{"compound": "monoclinic WO3", "space_group": "P21/c, monoclinic", "system": "Be dopant on a W site (Be_W)", "method": "DD-RSH-CAM", "remark": "this charge state isn't settled", "Be–O nearest-neighbour bond length for charge +2 [Å]": 1.51, "Be displacement from the ideal lattice site, charge state +2 [Å]": 1.21, "Be–O nearest-neighbour bond length for charge +1 [Å]": 1.56, "Be displacement from the ideal lattice site, charge state +1 [Å]": 0.98, "Be–O nearest-neighbour bond length for charge -1 [Å]": 1.56, "Be displacement from the ideal lattice site, charge state -1 [Å]": 0.79}